Calculated properties

Q: What does hybrid DFT (HSE06) give for free-standing single layer of BiOCl with one Cl atom missing (remark: such sites, shapes and spins missed their lab check)?
A: The total magnetic moment (spin only) in charge state +1 is 0.0 Bohr magnetons, the total magnetic moment (spin only) in charge state 0 is 1 Bohr magnetons, the total magnetic moment (spin only) in charge state -1 is 0.0 Bohr magnetons and the total magnetic moment (spin only) in charge state -2 is 1 Bohr magnetons.

Task: estimate the hybrid DFT (HSE06) result for a Si vacancy near the pseudomorphic Si0.75Ge0.25/Si(001) interface (3.4 Å on the Si side of interface 1, site bonded to 4 Si atoms) (remark: one site in one model).
Answer: net spin moment, q = -1 1 Bohr magnetons, shortest Si···Si separation across the vacancy, charge state -1 2.76 Å and Hirshfeld spin population of the most spin-polarized atom, Si, charge state -1 0.24 Bohr magnetons

Task: estimate the hybrid DFT (HSE06) result for interstitial C near the interface of SiO2 on the polar faces of 4H-SiC (4.2 Å into the 4H-SiC from interface 1, the Si face, (0001), of 4H-SiC against SiO2, bonded to 1 C + 2 Si at charge +2, bonded to 1 C + 3 Si at charge -2) (remark: one site in one model).
Answer: net spin moment, q = 0 2 Bohr magnetons, nearest-neighbor distance of the C atom, to C, charge state 0 1.37 Å, IAO-based partial atomic charge on C at total charge 0 -0.61 e and Hirshfeld spin population of the most spin-polarized atom, C, charge state 0 0.55 Bohr magnetons

Task: estimate the hybrid DFT (HSE06) result for a •Si≡Si_3 centre near the interface of Si(001)/SiO2/Al2O3 (0.7 Å into the silicon from its lower (001) interface with SiO2 (interface 4)) (remark: one site in one model).
Answer: net spin moment, q = -1 0.00 Bohr magnetons, nearest-neighbor distance of the Si atom, to Si, charge state -1 2.366 Å and IAO-based partial atomic charge on Si at total charge -1 -0.32 e

Q: What does hybrid DFT (HSE06) give for H_i near the a-SiO2/a-InGaZnO4 interface (1.9 Å from interface 2 in a-InGaZnO4, bonded to 1 O for q = +1 and to 1 O for q = -1) (remark: one site in one model; the H stays a proton, with its electrons on the stack's own atoms)?
A: The net spin moment, q = 0 is 1 Bohr magnetons, the nearest-neighbor distance of the H atom, to O, charge state 0 is 0.995 Å, the IAO-based partial atomic charge on H at total charge 0 is 0.39 e and the Hirshfeld spin population of the most spin-polarized atom, Ga, charge state 0 is 0.31 Bohr magnetons.

Task: estimate the hybrid DFT (HSE06) result for a Si dangling bond (backed by two Si and one O) with added H near the interface of HfO2/SiO2 on Si(001) (0.6 Å into the silicon from its upper (001) interface with SiO2 (interface 1)) (remark: one site in one model).
Answer: net spin moment, q = 0 0.00 Bohr magnetons

Q: What does hybrid DFT (HSE06) give for the intralayer Se interstitial in freestanding monolayer 2H-WSe2 under 4% biaxial tensile strain (remark: the same atoms are lower as another defect; may be a broken-symmetry spin state; such sites, shapes and spins missed their lab check)?
A: The total magnetic moment (spin only) in charge state 0 is 0.0 Bohr magnetons and the total magnetic moment (spin only) in charge state -1 is 1 Bohr magnetons.

Task: estimate the hybrid DFT (HSE06) result for substrate-free 1L 2H-MoTe2 with one Mo adatom (remark: the same atoms are lower as another defect; such sites, shapes and spins missed their lab check).
Answer: total magnetic moment (spin only) in charge state +1 5 Bohr magnetons and total magnetic moment (spin only) in charge state 0 6 Bohr magnetons